sodium metaphosphate (space group P-1, No. 2); r2SCAN with HSE06 band edges (remark: only lower bounds); p-type limit of EF − EV 0.96 eV; n-type doping limit below the CBM 1.96 eV
BaPt2Si2 (space group C2/c), (31-3) surface, ending in BaPt2Si over 2 Si; r2SCAN; Δz of surface Ba (positive away from the slab center) -0.08 Å; Δz of surface Si (positive away from the slab center) -0.10 Å
TiV2O7 (space group Pa-3, No. 205), (1 0 0) facet, outermost layer O, subsurface V, from the bulk band edges; HSE06; electron affinity (EA) 6.37 eV
Sr2ZnAsN (space group P21/m), (100) surface, ending in SrN over Sr, from the bulk band edges; HSE06; IP 2.51 eV
PbTiO3 (space group C2/c), Tl on Pb's site, in the growth that favours it most; r2SCAN with HSE06 band edges; formation energy at the VBM for charge state +1 -0.02 eV; formation energy at the VBM for charge state -1 1.96 eV
Mg2NiO3 (space group Immm, No. 71), (0 1 0) facet, outermost layer Mg2NiO3, subsurface Mg2NiO3; r2SCAN+U; Δz of surface O (positive away from the slab center) 0.01 Å; Δz of surface Mg (positive away from the slab center) -0.03 Å; Δz of surface Ni (positive away from the slab center) -0.03 Å
beryllium monosulfide (space group P4_2/mnm, No. 136), (1 1 0) facet, outermost layer half a plane of Be2S2, subsurface Be, from the bulk band edges; r2SCAN; IP 6.66 eV
NbRhS4 (space group Pmn2_1, No. 31); r2SCAN+rVV10; energy of exfoliation 21.9 meV/Å²; exfoliation energy E_exf 72 meV per atom; monolayer ionization potential 6.17 eV; electron affinity of the monolayer 5.66 eV; layer thickness z_max − z_min from atomic coordinates 3.21 Å